Simulation summary

Crystal & Symmetry & Theory & Result & experiment \\
\hline
CsSmS2 & P63/mmc & r2SCAN+rVV10 & crystal density 4.83 g cm⁻³; ΔE vs. competing phases -156 meV per atom & - \\
BeGa2SnP4 & I-4 & HSE06 & theoretical bandgap 1.74 eV & - \\
low-temperature monoclinic barium bismuthate & P21/c & r²SCAN & crystal density 7.90 g cm⁻³; ΔE vs. competing phases -21 meV per atom; E_coh 4.56 eV/atom & BaBiO3 (orthorhombic): density = 7.88 g/cm³ \\
Bi12BO20 & I23 & r2SCAN+rVV10 & average surface energy γ_avg of the Wulff particle 0.67 J/m²; flatness of the Wulff polyhedron 1; Wulff shape elongation 1; equilibrium crystal shape (ECS) sphericity Ψ 0.97; 5 nm particle formation energy -1.327 eV/atom & - \\